DFT results

crystal	space group	system	functional	remark	isotropic ¹⁷O hyperfine coupling a [MHz]	axial ¹⁷O hyperfine coupling b (A∥ = a + 2b) [MHz]
monoclinic hafnia	#14	Al_{Hf}–Ta_{Hf} pair, charge +1, spin 1/2, about C1 symmetry, nucleus: O with 1 Al at 2.08 Å and 2 Hf at 2.28 to 2.31 Å, with the most spin	r2SCAN on HSE06 geometries	a lower, rearranged state exists; in a test radical the isotropic part was over 25% off the all-electron value	-94.8	-115